Simulation summary

spinel sodium tungstate by DD-r2SCANH with spin-orbit coupling → calculated band-gap energy 8.88 eV
AuCu₃Te₄Ti (space group No. 215) by r2SCANh → calculated band-gap energy 1.41 eV
BaGe4O9 (space group Pnc2) by r2SCAN → calculated band-gap energy 3.94 eV
GdHf₆NbO₁₆ (space group No. 1) by HSE06 → calculated band-gap energy 4.43 eV